amorphous InGaZnO4 of low density (5.53 g/cm³), O atom (bonded to 1 In, 1 Ga and 2 Zn; 3.17 Å from the defect) at an O vacancy (charge 0; the missing O was bonded to 2 In, 1 Ga and 1 Zn; nearest metals Zn at 1.5 Å, Ga at 1.6 Å, In at 2.3 Å, In at 2.6 Å and Zn at 3.8 Å) by r2SCAN (remark: such values missed their lab check; a learned potential made the glass) => electric quadrupole coupling constant C_Q of the O-17 nucleus -4.09 MHz, quadrupole asymmetry parameter η 0.36